r2SCAN gives Pt$_{12}$NiCo$_6$ in R$\bar{3}$, no. 148 a cell volume per atom of 13.9 Å³/atom. r2SCAN+rVV10 predicts that PuScI$_4$ in P2/m, no. 10 has a n(Sc 3d) per atom summed over filled states of 1.9, an occupied Sc 3d band center relative to the Fermi level of -2.53 eV, a n(Pu 6d) per atom summed over filled states of 2.0, a n(Pu 5f) per atom summed over filled states of 5.7, an occupied Pu 5f band center relative to the Fermi level of -0.84 eV and a n(I 5p) per atom summed over filled states of 5.2. r2SCAN predicts that Rh$_2$Li$_6$O$_7$ in P$\bar{1}$, no. 2 has a local magnetic moment on Rh of 0.51 Bohr magnetons. HSE06 predicts that HgAgBr$_4$ in C2/m, no. 12 has a maximum absolute local magnetic moment on Ag (atomic-sphere integration) of 0.31 Bohr magnetons and a maximum absolute local magnetic moment on Br (atomic-sphere integration) of 0.25 Bohr magnetons. r2SCAN+rVV10 predicts that C13H7Cl2N2O2 in P-1 has a ⟨q$_{Bader}$⟩(C) of 0.15 e, a ⟨q$_{Bader}$⟩(H) of 0.10 e, a ⟨q$_{Bader}$⟩(O) of -0.51 e, a ⟨q$_{Bader}$⟩(N) of -0.55 e and a ⟨q$_{Bader}$⟩(Cl) of -0.22 e. r2SCAN+rVV10 gives BiCdSrBaAs in Cmc2$_1$, no. 36 a C$_{11}$ of 79.7 GPa, a C$_{12}$ of 28.7 GPa, a C$_{13}$ of 25.7 GPa, a C$_{22}$ of 57.1 GPa, a C$_{23}$ of 21.2 GPa and a C$_{33}$ of 53.6 GPa. r2SCAN+U gives Fe$_7$Si$_4$O$_{16}$ in P2$_1$/c, no. 14 a magnetic moment per atom of 0.00 μ_B/atom. r2SCAN gives MgIrSn4 in I4/mcm a n(Ir 5d) per atom summed over filled states of 8.2, an occupied Ir 5d band center relative to the Fermi level of -3.36 eV, a n(Sn 5s) per atom summed over filled states of 1.6, an occupied Sn 5s band center relative to the Fermi level of -7.51 eV, a n(Sn 5p) per atom summed over filled states of 2.7 and an occupied Sn 5p band center relative to the Fermi level of -3.89 eV. r2SCAN predicts that KLaSiC$_4$N$_8$ in P2$_1$2$_1$2, no. 18 has a cell volume per atom of 16.6 Å³/atom. r2SCAN+U predicts that InNiLa$_2$O$_6$ in P2$_1$/c, no. 14 has a saturation magnetisation μ_0M_s of 0.091 T. r2SCAN+U gives YbUB$_2$O$_6$ in R$\bar{3}$, no. 148 a ρλ product along the least favorable axis of 85.6 ×10⁻¹⁶ Ω m² and a spin polarisation of the current of 100 %. r2SCAN predicts that VRu2P in Cmcm has a zz component of the V electric-field-gradient tensor in its principal axis system of -0.55 ×10²¹ V/m², a η of the EFG at V of 0.37, a magnitude of the V quadrupole coupling constant of 0.688 MHz, a max. NQR freq. (V) of 0.145 MHz, a zz component of the Ru electric-field-gradient tensor in its principal axis system of 4.69 ×10²¹ V/m² and a η of the EFG at Ru of 0.45. r2SCAN gives Fe$_{15}$Cr$_2$Sm$_2$ in R$\bar{3}$m, no. 166 (remark: 4f moments left out) a volume dependence of the magnetic moment, ∂ln m/∂ln V of 0.60 and a modulus of hydrostatic compression of 133 GPa. r2SCAN+rVV10 gives SnBiCsBr$_6$ in P312, no. 149 a ΔE$_f$ of -1.08 eV atom⁻¹. r2SCAN+rVV10 predicts that InRbPo$_2$ in I4/mcm, no. 140 has a first-neighbor distance r(In–Po) of 2.92 Å and a nearest-neighbour Rb–Rb distance of 3.76 Å. r2SCAN gives La8Au2Al in Imm2 an average atomic basin volume of lanthanum from Bader analysis of 29.8 Å3, an average atomic basin volume of gold from Bader analysis of 36.1 Å3 and an average atomic basin volume of aluminum from Bader analysis of 36.9 Å3. r2SCAN predicts that LiUAsO in P4/nmm has a local magnetic moment on U of 1.73 Bohr magnetons, a local magnetic moment on As of -0.07 Bohr magnetons and a local magnetic moment on O of -0.07 Bohr magnetons. r2SCAN predicts that the 99Ru Mössbauer spectrum of Ir$_2$RuCr in P4/mmm, no. 123 has a Ru Mössbauer shift δ (w.r.t. Ru metal) of -0.06 mm/s, a quadrupolar coupling constant at the Ru nucleus of -0.12 mm/s, a zz component of the Ru electric-field-gradient tensor in its principal axis system of -1.50 ×10²¹ V/m² and a η of the EFG at Ru of 0.00. r2SCAN gives Zn$_2$NiCo in P4/mmm, no. 123 a width of the hyperbolic frequency range of 0.00 eV and an average imaginary part of the interband relative permittivity (800–2500 nm) of 24. r2SCAN predicts that Al$_4$PtSc$_5$ in P4/mmm, no. 123 has a n(Sc 3d) per atom summed over filled states of 1.9, an occupied Sc 3d band center relative to the Fermi level of -2.14 eV, a n(Pt 5d) per atom summed over filled states of 9.0, an occupied Pt 5d band center relative to the Fermi level of -3.91 eV, a n(Al 3p) per atom summed over filled states of 2.4 and an occupied Al 3p band center relative to the Fermi level of -2.75 eV. r2SCAN with spin–orbit coupling gives PtNa$_6$As$_2$ in R$\bar{3}$m, no. 166 a valence-band spin splitting of 0.00 meV, a coefficient α of the SOC-induced valence-band spin splitting of 0.00 eV Å, a spin-splitting energy ΔE (CB) of 0.00 meV and a spin-splitting coefficient α for conduction electrons of 0.00 eV Å. r2SCAN gives In$_3$TlF$_{10}$ in Pmma, no. 51 a modulus of hydrostatic compression of 44.7 GPa. r2SCAN gives Pd3Au2Bi2 in C2/m a zz component of the Bi electric-field-gradient tensor in its principal axis system of 11.6 ×10²¹ V/m², a η of the EFG at Bi of 0.41, a magnitude of the Bi quadrupole coupling constant of 119 MHz and a max. NQR freq. (Bi) of 19.5 MHz. HSE06 gives Cr$_5$P$_4$O$_{16}$ in P$\bar{1}$, no. 2 a computed energy gap of 2.80 eV.